First-principles data

Within MACE-MPA-0 (machine-learned potential), MgSnN₂ (P3m1) (at 4 GPa) is found to have a volume of 14.0 Å³ per atom.